Computed values

We ran CCSD(T)//ωB97X-D3(BJ) on the gas-phase dissociative electron attachment e⁻ + Ga(allyl)Me2 → GaMe2 + allyl⁻ (remark: not checked against measurements) and found that its 0 K thermochemical threshold energy is 2.18 eV.
When the gas-phase dissociative ionization e⁻ + MoMe(CO)2 → MoMe(CO) + CO⁺ + 2 e⁻ is calculated with PBE0-D3(BJ)//ωB97X-D3(BJ) (remark: not checked against measurements), the 0 K thermochemical threshold energy is 15.84 eV.
When the gas-phase dissociative ionization e⁻ + NEt3 → NEt2 + C2H5⁺ + 2 e⁻ (parent molecule: triethylamine) is calculated with CCSD(T)//ωB97X-D3(BJ), the 0 K thermochemical threshold energy is 11.27 eV.
When ion-pair dissociation of gaseous CuI into Cu⁺ and I⁻ by electron impact is calculated with r2SCAN-D4//ωB97X-D3(BJ) (remark: not checked against measurements), the 0 K thermochemical threshold energy is 8.11 eV.
When gas-phase negative ion formation via e⁻ + AsH(OH) → As(OH)⁻ + H is calculated with ωB97M-V//ωB97X-D3(BJ) (remark: not checked against measurements), the 0 K thermochemical threshold energy is 2.01 eV.
When the gas-phase dissociative electron attachment e⁻ + As(iPr)Cl2 → As(iPr)Cl⁻ + Cl is calculated with ωB97M-V//ωB97X-D3(BJ) (remark: not checked against measurements), the 0 K thermochemical threshold energy is 2.00 eV.
When the gas-phase dissociative ionization e⁻ + SnMe2(OH)2 → SnMe2(OH)⁺ + OH + 2 e⁻ is calculated with ωB97M-V//ωB97X-D3(BJ) (remark: not checked against measurements), the 0 K thermochemical threshold energy is 10.66 eV.
We ran PBE0-D3(BJ)//ωB97X-D3(BJ) on gas-phase negative ion formation via e⁻ + PdF4 → PdF3⁻ + F (remark: not checked against measurements) and found that its 0 K thermochemical threshold energy is -2.84 eV.
We ran B2GP-PLYP-D3(BJ)//ωB97X-D3(BJ) on the gas-phase dissociative electron attachment e⁻ + PGMEA → CH3OCH2C(CH3)OC(O)CH3⁻ (as loosely held pieces) + H (parent molecule: 1-methoxy-2-propyl acetate) (remark: not checked against measurements) and found that its 0 K thermochemical threshold energy is 2.79 eV.
We ran r2SCAN-D4//ωB97X-D3(BJ) on the gas-phase dissociative electron attachment e⁻ + HfMeF3 → HfMeF2⁻ + F (remark: not checked against measurements) and found that its 0 K thermochemical threshold energy is 6.35 eV.
When the gas-phase dissociative electron attachment e⁻ + Zn(OMe)2 → Zn(OMe)⁻ + OCH3 is calculated with ωB97M-V//ωB97X-D3(BJ) (remark: not checked against measurements), the 0 K thermochemical threshold energy is 1.78 eV.
We ran PBE0-D3(BJ)//ωB97X-D3(BJ) on the gas-phase ion-pair formation e⁻ + V(iPr)Cl3 → V(iPr)Cl2⁺ + Cl⁻ + e⁻ (remark: not checked against measurements) and found that its 0 K thermochemical threshold energy is 7.82 eV.
When the gas-phase ion-pair formation e⁻ + Ta(NtBu)H3 → Ta(NtBu)H2⁺ + H⁻ + e⁻ is calculated with CCSD(T)//ωB97X-D3(BJ) (remark: not checked against measurements), the 0 K thermochemical threshold energy is 9.61 eV.
We ran ωB97M-V//ωB97X-D3(BJ) on the gas-phase dissociative ionization e⁻ + Pd(acac)2 → Pd(acac) + acac⁺ (rearranged) + 2 e⁻ (acac: acetylacetonato) (remark: not checked against measurements) and found that its 0 K thermochemical threshold energy is 11.60 eV.
When the gas-phase ion-pair formation e⁻ + Hf(OMe)4(OH2) → Hf(OMe)3(OH2)⁺ + OCH3⁻ + e⁻ is calculated with ωB97M-V//ωB97X-D3(BJ) (remark: not checked against measurements), the 0 K thermochemical threshold energy is 8.08 eV.
When gas-phase negative ion formation via e⁻ + SnF2 → SnF⁻ + F is calculated with CCSD(T)//ωB97X-D3(BJ) (remark: not checked against measurements), the 0 K thermochemical threshold energy is 4.15 eV.